First-principles data

tetragonal Ir4PdPt3 (I4/mmm)
functional: PBEsol+SOC
D(E) averaged from about 0.2 eV below to about 0.2 eV above EF: 1.332 states/eV per atom

tetragonal LuNi2Si2 (I4/mmm), +2% strain along the [100] axis, no transverse cell relaxation
functional: HSE03+SOC
D(E) averaged from about 0.2 eV below to about 0.2 eV above EF: 0.430 states/eV per atom
strain energy per atom: 4.193 meV/atom
uniaxial stress (+ tensile, − compressive): 4.636 GPa